Computed values

compound  theory  magnitude of the transition state's imaginary frequency [cm-1]  O-H distance in the transition state (breaking bond) [Å]  Si-N distance in the transition state (breaking bond) [Å]  N-H distance in the transition state (forming bond) [Å]  Si-O distance in the transition state (forming bond) [Å]
gas-phase reaction SiH2(NEt2)2 + H2O → SiH2(NEt2)(OH) + HNEt2  PBE0-D3(BJ)  1044  1.225  1.866  1.256  2.143